Computed values

[B2GP-PLYP-D3(BJ)//ωB97X-D3(BJ)] gaseous YI3, name: yttrium triiodide (remark: not checked against measurements): vertical ionization energy = 9.38 eV, AIE = 8.97 eV, EA (adiabatic) = 1.81 eV
[B2GP-PLYP-D3(BJ)//ωB97X-D3(BJ)] gaseous ReO3(OMe), name: methoxotrioxorhenium (remark: not checked against measurements; spin-contaminated): vertical ionization energy = 12.09 eV
[PBE0-D3(BJ)//ωB97X-D3(BJ)] gaseous Au(PF3), name: (trifluorophosphine)gold (remark: not checked against measurements): vertical ionization energy = 7.49 eV, AIE = 7.25 eV, vertical EA = 0.99 eV, EA (adiabatic) = 2.04 eV, vertical detachment energy (VDE) of the anion = 2.66 eV
[CCSD(T)//ωB97X-D3(BJ)] gaseous ReO(OH), name: hydroxooxorhenium (remark: not checked against measurements): vertical ionization energy = 8.40 eV, AIE = 8.39 eV, vertical EA = 1.51 eV, EA (adiabatic) = 1.80 eV, vertical detachment energy (VDE) of the anion = 1.98 eV